formula & space group & case & functional & surface energy [J/m^2] \\
\hline
Mo3Ge2Si4 & Fmmm & (100) surface & r2SCAN & 2.1 \\